DFT results

| formula | space group | system | method | electron effective mass [m_e] |
|---|---|---|---|---|
| BaSrTi2O6 | P4/mmm | +1% uniaxial strain along [001], other dimensions held | DFT-PBE | 0.60 |